Within DFT-PBE, a two-dimensional structure of GaS is found to have an electron affinity χ of 3.9 eV.
In the lab, Mn3Ge (P63/mmc) shows an ordered moment of 2.4 μB (D0_19, for Mn, 77 K, composition Mn3.4Ge). Mn<sub>3</sub>Ge (P6<sub>3</sub>/mmc, No. 194) was studied in DFT-PBEsol, where its DOS within ~0.4 eV of E<sub>F</sub> equals 1.237 states/eV per atom, its spin polarization near E<sub>F</sub> equals 39.03 % and its maximum atom-resolved spin moment equals 1.441 Bohr magnetons.
Within DFT-PBEsol, a (010)-oriented TiGeSi surface (Fdd2, No. 43) (10.8 Å film) is found to have a DOS within ~0.2 eV of E<sub>F</sub> of 0.661 states/eV per atom.
The V<sub>In</sub><sup>×</sup> defect in TaInSe<sub>2</sub> (P3m1, No. 156) (36-atom cell, from the pure elements) was studied in DFT-PBEsol, where its formation energy equals 0.7 eV.
Ni<sub>2</sub>Ag<sub>3</sub> (C2/m, No. 12) was studied in revPBE (remark: doubtful), where its DOS within ~0.2 eV of E<sub>F</sub> equals 0.758 states/eV per atom and its spin polarization near E<sub>F</sub> equals -36.17 %.
When Pd (fcc, Fm-3m) is measured, the mean surface energy is 2.1 J/m². Within DFT-PBE, a (111)-oriented Pd surface (11.2 Å film) (remark: doubtful: it includes the strain energy of another functional's geometry) is found to have a surface formation energy of 1.3 J/m².
The V<sub>N</sub><sup>×</sup> defect (site 2 of 8) in HfSi<sub>2</sub>N<sub>4</sub> (Pm, No. 6) (28-atom cell, from the pure elements) was studied in PET-OMat-S (machine-learned potential), where its formation energy equals 3.2 eV.
Within RPBE+D3, SrIn2 (P63/mmc) is found to have a DOS within ~0.2 eV of E<sub>F</sub> of 0.137 states/eV per atom.
The V<sub>Ga</sub><sup>×</sup> defect (site 2 of 3) in In<sub>3</sub>Ga<sub>3</sub>As<sub>5</sub>Sb (P3m1, No. 156) (36-atom cell, from the pure elements) was studied in DFT (LDA) (remark: doubtful: it includes the strain energy of another functional's geometry), where its formation energy equals 1.4 eV.
Within DFT-PBEsol, N substituting for O (site 3 of 3) in Mg2Zn3O5 (Imm2) (20% N) (remark: doubtful: the moment doesn't fit the electron count, so bands are partly filled on this k-mesh) is found to have a total spin moment m<sub>s</sub> of the cell of 0.750 Bohr magnetons and a maximum atom-resolved spin moment of 0.374 Bohr magnetons.
Within DFT-PBEsol, a two-dimensional structure of TaS<sub>2</sub> is found to have an a-axis length of 3.328 Å and a geometric thickness (center to center of the outermost atoms) of 3.066 Å.
Experimentally, BaSe (cubic, Fm-3m) has an ionisation energy of 4.7 eV (298 K, photoelectric threshold). Within DFT-PBE, a (110)-oriented rocksalt BaSe surface (11.6 Å film) is found to have an E<sub>vac</sub> − E<sub>VBM</sub> of 3.7 eV.
Within DFT (r2SCAN), MoWHO<sub>5</sub> (Imm2, No. 44) (far pair) (remark: doubtful) is found to have a total spin moment m<sub>s</sub> of the cell of 0.366 Bohr magnetons and a maximum atom-resolved spin moment of 0.074 Bohr magnetons.
a (100)-oriented SnSb surface (I-4m2, No. 119) (8.9 Å film) was studied in DFT-PBEsol, where its average nearest-neighbour interatomic distance equals 2.997 Å, its extent of the slab's atomic coordinates along the surface normal equals 5.843 Å and its minimum nearest-neighbour distance equals 2.988 Å.
Sn substituting for Sb (site 2 of 2) in GeSb2Se2Te2 (R3m) (1 in 8) was studied in SevenNet-0 (machine-learned potential) (remark: doubtful: it includes the strain energy of another functional's geometry), where its ΔE<sub>sub</sub> equals -0.4 eV.
Ge substituting for As (site 1 of 2) in In2Al2AsSb3 (Pm) (1 in 4) was studied in DFT (r2SCAN), where its ΔE<sub>sub</sub> equals 1.4 eV.